Computed values

[vdW-DF2] monoclinic AgCNS, -1.5% biaxial strain in (100), no Poisson relaxation: theoretical minimum direct energy gap = 2.547 eV
[GW (G0W0 from r2SCAN)] tetragonal ordered In0.75Al0.25As0.5Sb0.5 (No. 115): theoretical minimum direct energy gap = 0.637 eV